Simulation summary

[r2SCAN + spin-orbit coupling] Bi2Te3-type indium(III) telluride (R-3m), holes (remark: The undoped crystal's own electrons and holes change the coefficient by 10 μV/K or more up to 10²¹ per cm³ at 300 K, up to 10²¹ at 600 K and up to 10²¹ at 900 K, and the second set's often at heavier doping and lower temperature too. Those values hang on the overlap, and on giving electrons and holes the same relaxation time. r2SCAN can close a real gap. HSE06 gives these bands no gap): largest ratio of power factor to scattering time at 900 K = 0.68 ×10¹⁰ W/(m K² s)
[r2SCAN + spin-orbit coupling] AgGa5Te8 (C2), electrons (remark: The undoped crystal's own electrons and holes change the coefficient by 10 μV/K or more up to 10¹⁹ per cm³ at 600 K and up to 10¹⁹ at 900 K, and the second set's often at heavier doping and lower temperature too. Those values hang on the gap, and on giving electrons and holes the same relaxation time. r2SCAN usually makes a gap too narrow. HSE06 gives these bands a gap of 0.56 eV): peak τ-scaled power factor σS²/τ at 600 K under the constraint abs(S) ≥ 100 μV K⁻¹ = 9.7 ×10¹⁰ W/(m K² s)
[HSE06 + spin-orbit coupling] MgTiIrGa (F-43m), electrons: largest ratio of power factor to scattering time at room temperature = 25 ×10¹⁰ W/(m K² s), largest ratio of power factor to scattering time at 600 K = 54 ×10¹⁰ W/(m K² s), largest ratio of power factor to scattering time at 900 K = 74 ×10¹⁰ W/(m K² s)
[HSE06 + spin-orbit coupling] Ti2Pt2GaSb (I-42d), electrons: largest ratio of power factor to scattering time at room temperature = 18 ×10¹⁰ W/(m K² s), largest ratio of power factor to scattering time at 600 K = 40 ×10¹⁰ W/(m K² s), largest ratio of power factor to scattering time at 900 K = 51 ×10¹⁰ W/(m K² s)